We ran HSE06+D3(BJ) on C12H12N2Te2 (No. 2) (+2.4% uniaxial strain along [001], other dimensions held) and found that its calculated smallest direct gap is 2.154 eV and its hole mass (harmonic mean over directions) is 1.369 m_e.
We ran SCAN0 on Cu2C2N2SeS (No. 6) and found that its calculated smallest direct gap is 4.149 eV.
We ran HSE06 hybrid DFT on Sn5SSe3Te (I4mm) and found that its calculated smallest direct gap is 0.225 eV.
We ran r2SCAN meta-GGA on ScIn3S6 (R-3) (+1% biaxial strain in the (10-10) plane) and found that its calculated smallest direct gap is 1.617 eV.
When HgZn3Se3Te (Imm2) is calculated with GW (G0W0@r2SCAN), the calculated smallest direct gap is 1.054 eV.
We ran r2SCAN+D3(BJ) on In3GaTeSe2S (No. 10) and found that its calculated smallest direct gap is 0.725 eV.
When orthorhombic perovskite YScO3 (-1% uniaxial strain along [001]) is calculated with HSE06 hybrid DFT, the calculated smallest direct gap is 6.378 eV and the median energy of the optical transitions is 10.30 eV.
We ran HSE06 hybrid DFT on Ni2Se3 (Cmcm) (on the lattice of Pd2Se3) and found that its calculated smallest direct gap is 1.521 eV and its median energy of the optical transitions is 3.495 eV.